titanium at the Σ5 (310)[001] symmetric tilt grain boundary in fcc rhodium, Rh substitutional site, 2.9 Å off the boundary plane, 1 solute/0.91 nm²; r²SCAN (remark: this method missed its lab check); segregation energy relative to a substitutional site in bulk Rh (negative = favorable segregation): 0.05 eV